Simulation summary

Compound & Space group & Case & Method & Remark & Result \\
\hline
monoclinic ZrO2 & P21/c & Tc on Zr's site, net spin 2 μB at charge -1 and 1 μB at charge -2 & DD-r2SCAN & the spin is unsure & mass-weighted displacement ΔQ between the charge states (-1/-2) 1.49 amu^½ Å; largest displacement of an atom between the charge states (-1/-2) 0.12 Å \\
rutile O2Ti & P42/mnm & oxygen vacancy defect, spin-polarized, total moment 1 μB at charge state +1 and 2 μB at charge state 0 & DD-r2SCAN & depends on the cell's size & mass-weighted displacement ΔQ between the charge states (+1/0) 1.86 amu^½ Å; largest displacement of an atom between the charge states (+1/0) 0.09 Å \\